delafossite copper indium oxide (space group R-3m), point defect Co_In, on 1 of 7 sublattice sites; r2SCAN; substitutional energy: 1.95 eV
ordered Ge₀.₅Si₂.₅N₄ (space group Pm), neutral point defect Ge_Si (site 2 of 5), simulation box of 28 atoms; PBE; mean outward relaxation of the nearest neighbours around the defect: 0.080 Å; maximum change in position of a host atom: 0.090 Å
Cd2SSe (space group P3m1), Au substituting for Cd (next to 3 S and 1 Se), 1 in 18; BLYP+D3 (remark: doubtful); total spin moment ms of the cell: 0.217 Bohr magnetons; largest single-site spin moment (m_max): 0.055 Bohr magnetons
ordered SnS₀.₅Te₀.₅ (space group R-3m), point defect Cu_Sn, on 1 of 14 sublattice sites; PBE (remark: doubtful: it includes the strain energy of another functional's geometry); substitutional energy: 1.00 eV